First-principles data

compound, symmetry, system, method, remark, result
LiI, No. 164, "uniaxially strained by +1% along [1-100], zero transverse strain", rev-vdW-DF2, -, elastic strain energy 0.209 meV per atom; axial stress under uniaxial loading (tensile positive) 0.204 GPa
In3Ga2Al2As7, No. 160, -, PBE0, -, calculated minimum direct band gap 1.391 eV
In2Al4P3Sb3, No. 156, "biaxial ε∥ = -3%, (11-20) plane", r²SCAN, -, elastic strain energy 19.05 meV per atom; average in-plane stress (tensile positive) -3.856 GPa
In4NAs2Sb, P3m1, -, HSE06, -, density of electronic states g(E) within roughly 0.2 eV on either side of the Fermi level 0.091 states/eV per atom
YSeI, No. 59, -, r2SCAN+rVV10, -, cell volume per atom 35.1 Å3/atom
GaAl2PSb2, P3m1, +1.2% biaxial strain in the (0001) plane, HSE06, -, calculated minimum direct band gap 0.184 eV
CuAu2In, No. 123, -, HSE06, -, density of electronic states g(E) within roughly 0.2 eV on either side of the Fermi level 0.236 states/eV per atom; average band velocity magnitude at EF 13.82 10⁵ m/s
RbYIn2F6, No. 146, P = 1.5 GPa, DD-RSH-CAM, -, calculated minimum direct band gap 5.487 eV
Zr4PdHg, No. 123, -, PET-OMat-S (machine-learned potential), -, lowest zone-center optical phonon frequency (negative if imaginary) 65.44 1/cm
AgMnO2, No. 12, "biaxial ε∥ = +2%, (100) plane", r²SCAN, not the ground state, lowest zone-center optical phonon frequency (negative if imaginary) 83.13 1/cm
Sc2AsSe, R-3m, -, PBEsol, -, density of electronic states g(E) within roughly 0.2 eV on either side of the Fermi level 0.406 states/eV per atom; average band velocity magnitude at EF 5.831 10⁵ m/s; Hill shear modulus 56.95 GPa; E_VRH 141.0 GPa; elastic constant C11 163.2 GPa; elastic constant C12 46.40 GPa
MgZrTeO6, No. 149, "+3% equibiaxial strain in (11-20), other strain components zero", PBEsol, without LO-TO splitting, highest-frequency Γ mode without LO–TO splitting 634 1/cm